crystal & space group & case & measured & theory & calculated band gap [eV] \\
\hline
Mn2P2Sr & No. 164 & - & - & GGA-PBEsol & 0.0 \\
HfO4Si & No. 46 & - & HfO4Si (amorphous): band gap = 6.0 eV & HSE06@PBE & 6.1 \\
ordered Sn0.5Si0.5O2 & No. 65 & -0.75% biaxial strain in the (001) plane & - & HSE06@PBE & 3.8 \\
ordered Mg0.25Cd0.5Zn0.25O & No. 6 & - & - & PBE0 & 2.7 \\